Formula; Functional; Remark; 0 K thermochemical limit for the reaction [eV]
gas-phase dissociative ionization e⁻ + In(C5Me5)Me → In(C5Me5)⁺ + CH3 + 2 e⁻; ωB97M-V//ωB97X-D3(BJ); not checked against measurements; 7.20
gas-phase dissociative ionization e⁻ + SnCp(OH) → Sn(OH) + Cp⁺ + 2 e⁻; PBE0-D3(BJ)//ωB97X-D3(BJ); not checked against measurements; 10.91